First-principles data

* X1-La2SiO5, Sr_La defect (7-fold site), 1 out of 8: PBEsol substitution energy 3.7 eV
* trigonal In3Ag2RhLa3 in P31m, Zn_In defect, 1 out of 9: PBEsol substitution energy 0.6 eV